First-principles data

HfZrGe2O8 (I-4, No. 82), -0.5% uniaxial strain along [110]; PBE; ΔE vs. the undeformed cell 0.253 meV/atom; σ (uniaxial, tension positive) -1.318 GPa
barium calcium zirconium oxide BaCaZr2O6 (P4/mmm, No. 123); LAK; electron effective mass m* 0.55 m0